First-principles data

crystal; space group; case; method; remark; result
monoclinic InGaZnO4; P2/m; N_{O}, ordered cation arrangement, at the O site with 3 In and 1 Zn nearest neighbours, mean distance 2.12 Å, net magnetization 1 μB in charge state +4 and 2 μB in charge state +3, metastable structure in charge state +3; DD-r²SCAN; "it has rearranged away from the named sites; one charge is never the lowest (negative U); an unsure charge correction; such values missed their lab check"; "relaxation energy in charge state +4, from the equilibrium geometry of charge state +3 1.15 eV; HR factor, q = +4, starting at the q = +3 geometry 47; effective mode energy in charge state +4, one-dimensional +4/+3 configuration coordinate 20 meV; effective mode energy in charge state +3, one-dimensional +4/+3 configuration coordinate 19 meV; free-to-bound emission linewidth at 0 K (hole capture in charge state +3) 0.45 eV"
β-Si3N4; -; As_{Si}, total spin moment of 0 μB in the +1 charge state and 1 μB in the 0 charge state; HISS; "one charge is never the lowest (negative U); such values missed their lab check"; "relaxation energy in charge state +1, from the equilibrium geometry of charge state 0 1.77 eV; HR factor, q = +1, starting at the q = 0 geometry 29; effective mode energy in charge state +1, one-dimensional +1/0 configuration coordinate 58 meV; relaxation energy in charge state 0, from the equilibrium geometry of charge state +1 1.57 eV; HR factor, q = 0, starting at the q = +1 geometry 27; effective mode energy in charge state 0, one-dimensional +1/0 configuration coordinate 54 meV"
monoclinic HfO2; -; Ni_{Hf}, total spin moment of 2 μB in the 0 charge state and 1 μB in the -1 charge state; r²SCAN; "the spin is unsure; from an extrapolated curve; such values missed their lab check"; "relaxation energy in charge state 0, from the equilibrium geometry of charge state -1 0.75 eV; HR factor, q = 0, starting at the q = -1 geometry 23"
diamond cubic Si; Fd-3m; B_{Si}–Ni_{i} complex, total spin moment of 1 μB in the 0 charge state and 0 μB in the -1 charge state; DD-r²SCAN; such values missed their lab check; "relaxation energy in charge state 0, from the equilibrium geometry of charge state -1 0.12 eV; HR factor, q = 0, starting at the q = -1 geometry 6.4; effective mode energy in charge state 0, one-dimensional 0/-1 configuration coordinate 19 meV; relaxation energy in charge state -1, from the equilibrium geometry of charge state 0 0.10 eV; HR factor, q = -1, starting at the q = 0 geometry 5.4; effective mode energy in charge state -1, one-dimensional 0/-1 configuration coordinate 18 meV"